Computed values

- Ag5Cu3 (P4/mmm, tetragonal): r2SCAN+SOC near-Fermi-level density of states (DOS, window half-width ≈ 0.4 eV) 0.282 states/eV per atom
- LaRhSn5 (P4/mmm, tetragonal), neutral vacancy on the tin sublattice (V_{Sn}) (12-fold site), calculated in a cell of 28 atoms: r2SCAN+SOC near-Fermi-level density of states (DOS, window half-width ≈ 0.4 eV) 0.450 states/eV per atom
- Sc2Ru12P7 (P-6, hexagonal), neutral vacancy on the scandium sublattice (V_{Sc}) (15-fold site), calculated in a cell of 42 atoms: SG4 near-Fermi-level density of states (DOS, window half-width ≈ 0.4 eV) 0.617 states/eV per atom
- Y2Au2Si3 (P21/m, monoclinic), neutral gold-on-silicon antisite defect (Au_{Si}) (3-fold site), calculated in a cell of 28 atoms: HSEsol near-Fermi-level density of states (DOS, window half-width ≈ 0.4 eV) 0.224 states/eV per atom
- TiV5Sn2O2 (Amm2, orthorhombic): DFT-PBEsol near-Fermi-level density of states (DOS, window half-width ≈ 0.4 eV) 0.812 states/eV per atom
- Hf6ZrN7 (C2/m, monoclinic), sulfur incorporated on the nitrogen sublattice (S_{N}) (site 3 of 4), sublattice concentration 1/21: r2SCAN+rVV10 near-Fermi-level density of states (DOS, window half-width ≈ 0.4 eV) 0.305 states/eV per atom
- V3C2 (R-3c, rhombohedral): mBEEF near-Fermi-level density of states (DOS, window half-width ≈ 0.4 eV) 0.549 states/eV per atom
- SrAu2Sn2 (P-1, triclinic): WC near-Fermi-level density of states (DOS, window half-width ≈ 0.4 eV) 0.391 states/eV per atom
- Mg2LaPd (Cmcm, orthorhombic), lead incorporated on the magnesium sublattice (Pb_{Mg}), sublattice concentration 1/12: PBEsol+SOC near-Fermi-level density of states (DOS, window half-width ≈ 0.4 eV) 0.562 states/eV per atom
- Pt5AgZn6 (Cmmm, orthorhombic): r2SCAN+SOC near-Fermi-level density of states (DOS, window half-width ≈ 0.4 eV) 0.216 states/eV per atom
- titanium aluminium carbide 312 (P63/mmc, hexagonal): optB88-vdW near-Fermi-level density of states (DOS, window half-width ≈ 0.4 eV) 0.334 states/eV per atom
- Hf6PdIn2 (P-62m, hexagonal): vdW-DF3-opt2 near-Fermi-level density of states (DOS, window half-width ≈ 0.4 eV) 0.991 states/eV per atom